Calculations on monoclinic SiCO4 [Cc, #9] with MACE-MPA-0 (machine-learned potential) yield a bulk modulus of 62 GPa.
With PET-OMat-S (machine-learned potential), we obtain for rhombohedral In2PAs [R-3m, #166] a bulk modulus of 60 GPa.
With PBEsol, we obtain for YScAlN3 [P3m1] a bulk modulus of 203 GPa.
With PBE, we obtain for tetragonal TcReAg2O8 [I-4, #82] a bulk modulus of 29 GPa.